DFT results

- β-Si₃N₄(0001) with NH₂ and NH coverages of 6.0 and 6.0 nm⁻², band of the N-H stretch of weakly hydrogen-bonded NH bonded to two Si (one mode per cell) at the reacting site after the step Ru(dmbd)(CO)3 → Ru(dmbd)(CO)2* + CO (dmbd = 2,3-dimethylbutadiene), 1.5 nm² cell: r2SCAN+rVV10 (remark: not checked against measurements; the product may have lower forms) per-cell infrared absorption intensity for light polarized normal to the surface 5.6 km/mol
- hydroxylated monoclinic HfO2(-111), with 2.3 terminal OH and 2.3 bridging OH per nm², band of the antisymmetric Hf-O stretch of OH bonded to two Hf (mixed with the Hf-F stretch of F bonded to Hf and W; one mode per cell) at the reacting site after the step O-H* + WF6 → O-WF5* + HF, 1.3 nm² cell: r2SCAN+rVV10 (remark: not checked against measurements; other bonds also changed, which the equation doesn't show; the product may have lower forms; less sure, as it couples to atoms that were held) per-cell infrared absorption intensity for light polarized normal to the surface 3.1 km/mol
- α-quartz SiO2(10-10) with 7.6 vicinal silanols per nm², band of the bend of OH bonded to Hf and Si (mixed with the Si-O stretch of O bonded to Hf and Si; the higher in wavenumber of 2 such; one mode per cell) at the reacting site after the step O-H* + HfCl4 → O-HfCl3* + HCl, 1.3 nm² cell: PBEsol (remark: not checked against measurements; the product may have lower forms; rough, from few k-points) in-plane IR intensity per cell (x + y) 210 km/mol
- hydrogen-terminated germanium (100)-(2×1) with one hydrogen atom at each end of every dimer, band of the antisymmetric C-H stretch of CH3 bonded to C (2 modes per cell) at the reacting site after the step Ge-H* + Hf(NEtMe)4 → Ge-NEtMe* + HfH(NEtMe)3, 1.3 nm² cell: PBEsol (remark: not checked against measurements; the product may have lower forms; rough, from few k-points) in-plane IR intensity per cell (x + y) 47 km/mol
- clean (111) surface of rhodium, band of the in-plane vibration of H bonded to three Rh (the lower in wavenumber of 2 such; one mode per cell) at the reacting site before the step Br* + H* → HBr (earlier: HBr dissociates at a bond to H), 1.0 nm² cell: PBEsol (remark: not checked against measurements) per-cell infrared absorption intensity for light polarized normal to the surface 0.0 km/mol
- uncovered AlN(10-10), band of the antisymmetric N-C stretch of CH3 bonded to N (one mode per cell) at the reacting site after the step SiMe3(NMe2) → SiMe3* + NMe2*, 0.9 nm² cell: PBEsol (remark: not checked against measurements; the product may have lower forms; rough, from few k-points) in-plane IR intensity per cell (x + y) 150 km/mol
- OH-terminated amorphous InGaZnO₄ (6.9 OH nm⁻²), band of the rock of CH3 bonded to Si (the lower in wavenumber of 2 such; one mode per cell) at the reacting site after the step O-H* + O-SiMe2(NMe2)* → (O)2SiMe2* + HNMe2 (earlier: SiMe2(NMe2)2 binds at O-H and loses NMe2 as HNMe2), 1.2 nm² cell: PBEsol (remark: not checked against measurements; one small patch, and a learned potential made the glass; the product may have lower forms; rough, from few k-points) in-plane IR intensity per cell (x + y) 1.3 km/mol
- bare Mo(110), band of the antisymmetric C-H stretch of CH3 bonded to Ga (2 modes per cell) at the reacting site after the step GaMe3 → GaMe2* + Me*, 1.1 nm² cell: r2SCAN+rVV10 (remark: not checked against measurements; the product may have lower forms) per-cell infrared absorption intensity for light polarized normal to the surface 0.7 km/mol
- Si(100)-(2×1), with one H on each dimer atom, band of the antisymmetric C-H stretch of CH2 bonded to C and Si (mixed with the antisymmetric C-H stretch of CH2 bonded to two C; one mode per cell) at the reacting site after the step Si-H* + Si(nPr)Cl3 → Si-Si(nPr)Cl2* + HCl, 1.2 nm² cell: rev-vdW-DF2 (remark: not checked against measurements; the product may have lower forms) per-cell infrared absorption intensity for light polarized normal to the surface 1.4 km/mol
- hydroxylated α-Al2O3(0001), with 15.3 bridging OH per nm², band of the bend of CH bonded to two C and Ru (the 2nd highest in wavenumber of 7 such; one mode per cell) at the reacting site after the step Ru(chd)(CO)3 → Ru(chd)(CO)2* + CO (chd = 1,3-cyclohexadiene), 1.4 nm² cell: r2SCAN+rVV10 (remark: not checked against measurements; the product may have lower forms) per-cell infrared absorption intensity for light polarized normal to the surface 0.6 km/mol
- uncovered GaAs(110), band of the rock of CH3 bonded to N (the lower in wavenumber of 2 such; 3 modes per cell) at the reacting site after the step SiMe3(NMe2) → SiMe3* + NMe2*, 1.4 nm² cell: PBEsol (remark: not checked against measurements; the product may have lower forms; rough, from few k-points) in-plane IR intensity per cell (x + y) 16 km/mol
- hydroxylated bixbyite In2O3(111), with 3.4 bridging OH per nm², band of the Hf-O stretch of O bonded to Hf and three In (mixed with the symmetric In-O stretch of O bonded to Hf and three In; one mode per cell) at the reacting site after the step O-H* + HfCl4 → O-HfCl3* + HCl, 1.8 nm² cell: r2SCAN+rVV10 (remark: not checked against measurements; the product may have lower forms) per-cell infrared absorption intensity for light polarized normal to the surface 110 km/mol
- Ru(0001), with a quarter layer of O in hcp hollows (2×2), band of the antisymmetric deformation of CH3 bonded to N (mixed with the antisymmetric deformation of CH3 bonded to Si; the 2nd highest in wavenumber of 3 such; 2 modes per cell) at the reacting site after the step SiMe3(NMe2) → SiMe3* + NMe2*, 1.0 nm² cell: r2SCAN+rVV10 (remark: not checked against measurements; the product may have lower forms) per-cell infrared absorption intensity for light polarized normal to the surface 0.8 km/mol
- bare Ir(111), band of the skeletal bend at B bonded to two F and Ir (mixed with the Ir-B stretch of B bonded to two F and Ir; symmetric B-F stretch of F bonded to B; the higher in wavenumber of 2 such; one mode per cell) at the reacting site before the step F* + BF2* → BF3 (earlier: BF3 dissociates at its bond to F), 1.0 nm² cell: r2SCAN+rVV10 (remark: not checked against measurements) per-cell infrared absorption intensity for light polarized normal to the surface 30 km/mol
- hydrogen-terminated diamond (111) surface with one H on each surface C, band of the torsion of CH3 bonded to N (mixed with the skeletal bend at Hf bonded to C and three N; Hf-N stretch of N bonded to two C and Hf; the lower in wavenumber of 2 such; one mode per cell) at the reacting site after the step C-H* + Hf(NMe2)4 → C-Hf(NMe2)3* + HNMe2, 0.9 nm² cell: rev-vdW-DF2 (remark: not checked against measurements; the product may have lower forms; less sure, as it couples to atoms that were held) per-cell infrared absorption intensity for light polarized normal to the surface 5.5 km/mol